First-principles data

crystal	symmetry	functional	remark	heat of formation [eV per atom]
Fe2CoSn	F-43m, #216	revTPSS	-	-0.1
Ge3S2Se4	P-3m1, #164	rVV10	-	-0.1
Be4TeO3	P-43m, #215	RPA@r²SCAN	-	-1.6
Nb2IrPt5	I4/mmm	PBEsol	-	-0.6
KNaLiAlH6	F-43m, #216	RPA@r²SCAN	-	-0.3
Cd2C3	C2/m, #12	HSE06	-	0.9
Sc2RhSn	P4/mmm, #123	r2SCAN	-	-0.8
ScIn2N3	P3m1, #156	LAK	doubtful: it includes the strain energy of another functional's geometry	-0.7
RbFeSe2	I-4m2, #119	r2SCAN	not the ground state; doubtful: it relaxed to a cell whose proportions differ from the given one's by over 8%	-0.8
Eu3Mg2Cu2P4	P-3m1	r2SCAN	-	-1.1
ordered Cs2Se0.5S2.5	Cm, #8	r²SCAN+D4	doubtful: it includes the strain energy of another functional's geometry	-1.0
Ru3Al2Si	Cmmm, #65	optB88-vdW	doubtful: it includes the strain energy of another functional's geometry	-0.6
HfWGeSi3	P4mm, #99	r2SCAN	-	-0.2
NbVRh4Sn2	Cmmm, #65	PET-OMat-S (machine-learned potential)	not the ground state	-0.4
InGa3AsBi3	R3m, #160	OFR2	doubtful: it includes the strain energy of another functional's geometry	0.0
LuNiGa	P-6m2, #187	AM05	-	-0.6
Ru3AgCu2	P4/mmm, #123	r²SCAN+SOC	-	0.5
K2SrOsO6	Fm-3m	PBEsol	-	-1.7
TaWMoAs3	R3, #146	HSE06	-	-0.3
AuSeCl	P-1, #2	PET-OMat-S+D3(BJ) (machine-learned potential)	-	-0.3
GaAl2BP4	Pmm2, #25	PBEsol	-	-0.4
Mo2CuRuNi2Ga2	C222, #21	LDA	doubtful: it includes the strain energy of another functional's geometry	-0.1
MoRh6Ga	P4/mmm, #123	r²SCAN+SOC	-	-0.3
Li2BaMg2Ga2	R-3m	PET-OMAD-S (machine-learned potential)	-	-0.2
GaGeAs	R-3m, #166	optPBE-vdW	-	-0.2
VCr2SiC4	P3m1, #156	HSE06	-	0.5
Zr3TiO	Pm-3m, #221	r2SCAN	-	-1.2
BaY	Pmmn	HSE06	doubtful: it includes the strain energy of another functional's geometry	0.3
TaTiN2	P-62m, #189	HSE06	doubtful: it includes the strain energy of another functional's geometry	-1.4
Zr3Te2S2Se2	Cm, #8	r2SCAN	doubtful: it includes the strain energy of another functional's geometry	-1.5
CuAu-type CuGaS2	-	PET-OMAD-S+D3(BJ) (machine-learned potential)	-	-0.7
TiW2NbSi4	Pmm2, #25	HSE06	doubtful: it includes the strain energy of another functional's geometry	-0.2